{"formula": "Th2MoC2", "sg": "C2/m", "xc": "PET-OMat, quasi-harmonic to first order, on a structure that the potential relaxed and DFT didn't", "average linear thermal expansion coefficient at 300 K (machine-learning potential) [×10⁻⁶ K⁻¹]": 6.8, "MLIP-predicted mean CLTE, 300 K to 1000 K [×10⁻⁶ K⁻¹]": 7.5, "MLIP-predicted mode-averaged Gruneisen parameter at T = 300 K": 1.26, "constant-volume temperature derivative of pressure at 300 K from a machine-learned force field [MPa/K]": 2.39}
{"formula": "Y3Rh", "sg": "Pnma", "xc": "a learned potential, quasi-harmonic to first order, on a structure that the potential relaxed and DFT didn't", "average linear thermal expansion coefficient at 300 K (machine-learning potential) [×10⁻⁶ K⁻¹]": 11.2, "MLIP-predicted mode-averaged Gruneisen parameter at T = 300 K": 1.35, "constant-volume temperature derivative of pressure at 300 K from a machine-learned force field [MPa/K]": 2.04, "linear thermal expansion coefficient along the a axis at 300 K from a machine-learning potential [×10⁻⁶ K⁻¹]": 10.5, "linear thermal expansion coefficient along the b axis at 300 K from a machine-learned potential [×10⁻⁶ K⁻¹]": 22.4, "axial thermal expansivity (1/c)(dc/dT) at 300 K from an ML potential [×10⁻⁶ K⁻¹]": 0.7}